Computed values

PrRhIn₅ (P4/mmm); DFT (r2SCAN); energy of formation: -0.58 eV per atom
KPbBrF₂ (Cmcm); DFT (r2SCAN); energy of formation: -2.35 eV per atom
BaP₂TeO₈ (R32); DFT (r2SCAN); energy of formation: -2.25 eV per atom
Li₂V₁₈O₃₉ (C2/m); r2SCAN+U; energy of formation: -2.42 eV per atom